Calculated properties

With r2SCAN on HSE06 geometries, we obtain for interstitial Ta in diamond cubic Si (Fd-3m) (charge +2, spin 3/2, about Td symmetry) (remark: sensitive to the k-mesh) a total silicon spin population of 2.05 electrons and a total tantalum spin population of 0.95 electrons.